Crystal, Symmetry, Functional, Real part of the dielectric function at 633 nm, Im(ε) at 633 nm
YMg8Ni4, I4/mmm, r2SCAN meta-GGA, -3.6, 16
iron ruthenium germanide (Fe₂RuGe), Pmmm, r2SCAN meta-GGA, 3.6, 27
La8NiGa2, C2/m, r2SCAN meta-GGA, -7.5, 27
zirconium copper phosphide (Zr₃Cu₄P₂), P6̄2m, r2SCAN meta-GGA, 7.9, 20
intermetallic MgNiAl₃, Pnma, r2SCAN meta-GGA, -11, 29
yttrium scandium antimonide (YScSb₂), R3̄m, r²SCAN+rVV10, 8.1, 14
Y₄AgTe₂Se, P2/m, r²SCAN+rVV10, 0.62, 7.5
intermetallic HfCu₅Zn₇, Imm2, r2SCAN meta-GGA, -15, 15
intermetallic La₂Ga₂Al₅, P4/mmm, r2SCAN meta-GGA, 1.4, 43
intermetallic MoCo₃Al₂, P4/mmm, r2SCAN meta-GGA, 2.4, 21
intermetallic VMoRuPt, Pmmm, r2SCAN meta-GGA, -2.5, 38
Sr2InPbP, P21/m, r²SCAN+rVV10, 7.8, 16
BaSr3Pt8, R3m, r2SCAN meta-GGA, -7.4, 25
Er4YAl15, R-3m, r2SCAN meta-GGA, -1.0, 33
MgZr3, I4/mmm, r2SCAN meta-GGA, -3.7, 21
palladium gold silicide (PdAuSi), F4̄3m, r2SCAN meta-GGA, -13, 2.6
intermetallic SrPdAuGa₂, P4/nmm, r2SCAN meta-GGA, -14, 15
Ba2AgIn2, C2/m, r2SCAN meta-GGA, -1.1, 21
YAg2Zn, Cmcm, r2SCAN meta-GGA, -12, 9.9
intermetallic AgZn₆Al₂, C2/m, r2SCAN meta-GGA, -5.1, 44
magnesium platinum bismuth phosphide (MgPt₇Bi₂P₂), I4/mmm, r2SCAN meta-GGA, -6.9, 32
intermetallic SrYAl₆, Pmm2, r2SCAN meta-GGA, -7.3, 30
intermetallic Ni₃Cu, C2/m, r2SCAN meta-GGA, -13, 18
MgAu6Zn2, P-3m1, r2SCAN meta-GGA, -18, 6.7